La5AgZn4(110) (space group P4/mmm, no. 123), film thickness 5.3 Å
functional: r2SCAN
remark: doubtful: the cells may differ in a second way, such as a distortion that only some of them made, so their differences needn't come from the stated change
E_surf: 0.89 J m-2

TaIrGe (space group F-43m), Pt substituting for Ir, 1 in 8
functional: HSE06
remark: doubtful: it includes the strain energy of another functional's geometry
substitution energy E_sub: 1.47 eV

Sb6S4Se2Te3 (space group Cm)
functional: HSE06+D3(BJ)
remark: doubtful: it includes the strain energy of another functional's geometry
formation energy per atom: -0.23 eV atom⁻¹

TaPtIn (space group F-43m, no. 216)
functional: HSE06
average electron effective mass: 0.65 m_0

Cd2HgS2Te (space group I-4m2), (100) surface, 6.5 Å film
functional: PBEsol
electron affinity (EA): 4.35 eV

Cd2Zn3S3Se2 (space group Imm2, no. 44)
functional: Stillinger-Weber (force field)
remark: without LO-TO splitting
highest phonon wavenumber at q = 0 (without LO–TO splitting): 443 cm⁻¹

Cs3SO4F (space group P-43m), neutral H interstitial, 36-atom cell
functional: r2SCAN
M_tot per cell: 1 μB

ordered HfS1.5Te0.5 (space group Pm, no. 6)
functional: rVV10
cell volume per atom: 25.4 Å³/atom

HfZr4TiN6 (space group Pm, no. 6), neutral Zr-site vacancy (VZr) (site 4 of 4), 24-atom supercell
functional: AM05
near-Fermi-level density of states (DOS, window half-width ≈ 0.4 eV): 0.303 states/eV per atom

Mg2Rh3Ge2 (space group R-3m), (10-11) surface, 7.2 Å film
functional: HSE06
calculated VBM–CBM gap: 0.00 eV

SrW4O12 (space group Im-3m, no. 229), neutral O-site vacancy (VO), pure-element reservoirs, 34-atom supercell
functional: LDA
remark: doubtful: it includes the strain energy of another functional's geometry
E_f: 5.99 eV

HfPtSi (space group P2_1/m, no. 11)
functional: r2SCAN+SOC
near-Fermi-level density of states (DOS, window half-width ≈ 0.4 eV): 0.251 states/eV per atom